DFT results

Calculations on SiF2* → SiF* + F* on Mo(110) precovered with 10.7 O/nm² (periodic surface cell of 1.12 square nanometres) with rev-vdW-DF2 (remark: this method missed its lab check on clean surfaces' barriers; the layer has a lower arrangement that the search missed; the layer rearranges into a higher form than its reference, and a lower one may exist; any barrier to entering the layer is left out) yield a TS energy vs. gas-phase reactant of -0.98 eV.